one-shot HSE06 on r²SCAN+rVV10 orbitals and geometries gives an isolated slab with 8 metal-atom layers built from bulk ferroelectric Pca21 HfO2 in the (101) orientation (polar axis c, with 3 NH3 taken up on each face per 36 Å² cell) (remark: not checked against measurements; includes the effect of the field from its faces' net charge; the bare film is only metastable; it may have no barrier to the lower form; only metastable) an adsorption energy per NH3 relative to the bare film (negative if favorable) of -0.927 eV.
DD-PBE0 on HSE06 geometries predicts that N on O's site next to interstitial H in cubic Y2O3 in Ia-3 (charge -1, spin 1/2, about C1 symmetry, nucleus: N with 1 H at 1.03 Å and 4 Y at 2.32 to 2.43 Å, part of the defect, 2.43 Å from the atom with the most spin) (remark: this charge is never the stable one) has an isotropic part of the nitrogen-14 hyperfine tensor of 3.05 MHz, a ¹⁴N anisotropic hyperfine constant b (A∥ = a + 2b) of 0.23 MHz, a ¹⁴N nuclear quadrupole coupling constant of 2.71 MHz and an integrated spin magnetization in the atom's Voronoi volume of 0.005 electrons.
PBEsol on HSE06 geometries gives the Li–Zn complex (Li_Al–Zn_Al) in wurtzite AlN (charge -1, spin 1, about Cs symmetry, nucleus: N with 3 Al at 1.85 to 1.86 Å and 1 Zn at 2.04 Å, 5.19 Å from the atom with the most spin) an isotropic part of the nitrogen-14 hyperfine tensor of 3.47 MHz, a ¹⁴N anisotropic hyperfine constant b (A∥ = a + 2b) of 3.10 MHz, a ¹⁴N nuclear quadrupole coupling constant of 1.45 MHz and an integrated spin magnetization in the atom's Voronoi volume of 0.125 electrons.
ωB97M-V/SMD//B3LYP-D4 gives the second transition structure for H2O2 oxidation of the Al-P bond in water, Al(OH)2(H2O)-PH2 cluster representing AlP (3 further explicit waters, etchant at 1 mol/L, multistep oxidation; at this point: Al-O forms) a Wiberg index of the scissile Al–P bond to the leaving group of 0.53, an IAO atomic charge at the Al centre of 1.39 e, a leaving-phosphorus IAO charge of 0.24 e and a Wiberg bond order of the Al–O bond being formed of 0.11.
r²SCAN+rVV10 gives the etch step *RuF + *F → RuF2(g) (the Ru is an adatom, and takes F from the terrace) on RuAl(110) with 1.0 F per nm² on its terrace (1.00 nm² cell) (remark: not checked against measurements; r2SCAN+rVV10's magnetism here may be an artefact; the open-shell product is less sure) a reaction energy including product desorption of 4.54 eV and an energy to desorb the gaseous product from its lowest-energy adsorbed form found of 4.44 eV.
r2SCAN meta-GGA gives a Zn atom (bonded to 4 O; 2.87 Å from the defect) at interstitial H (charge +1; as a hydroxyl; nearest metals Zn at 2.2 Å, Zn at 2.5 Å, In at 2.7 Å, In at 2.8 Å and Zn at 2.8 Å) in amorphous In-Zn oxide (In:Zn = 1:3) (remark: such values missed their lab check; a learned potential made the glass) a ⁶⁷Zn quadrupolar coupling constant C_Q of -18.1 MHz and an electric field gradient asymmetry parameter of 0.66.
r²SCAN+rVV10 gives Cl on S's site in Ge4SeS3 in P-1 (an ordered alloy, on the 2i site with 3 Ge neighbours at a mean 2.44 Å) a Q_Bader(Cl), q = +1 of -0.61 e and a Q_Bader(Cl), q = -1 of -0.65 e.
DD-r²SCAN predicts that Hg replacing Sn in rutile SnO2 (net spin 1 μB at charge +1 and 2 μB at charge 0) (remark: such barriers missed their lab check, and real ones can be far lower) has a classical electron capture barrier at charge +1 from the configuration coordinate diagram of 0.83 eV, a non-radiative electron-capture barrier by Marcus theory, starting from charge state +1 of 1.22 eV and a nonradiative hole capture barrier in the Marcus approximation, charge state 0 before capture of 0.00 eV.